First-principles data

crystal, space group, system, functional, adsorption energy of N2 calculated with the RPBE functional [eV]
Ti3Se4Br2, C2/m, "(001) facet, slab: large", RPBE, -0.01
La2Rh2In, P4/mbm, -, RPBE, -0.14